DFT results

formula; space group; case; method; result
Ca4PbTe5 (1 0 0) surface; I4/mmm, no. 139; thickness t = 4.5 Å; LDA; E_vac − E_VBM 4.97 eV
Na3ScF6 (0 0 1) surface; P21/c, no. 14; thickness t = 16.2 Å; r2SCAN; calculated direct gap Eg,dir 7.292 eV
BaHo2PdO5; P4/mbm, no. 127; -; HSE06; magnetic moment per atom 0.89 μB per atom
Ba4SbAsH2; Imma; -; r2SCAN; volume per atom 30.6 A^3/atom